Within HISS, interstitial N2 in low-density a-InGaZnO4 (5.53 g/cm³) (electron chemical potential at the CBM, N2 gas reservoir) (remark: a learned potential made the glass; not checked against measurements; without dispersion) is found to have a standard deviation of the formation energy across sites adjacent to voids in charge state 0 of 0.41 eV.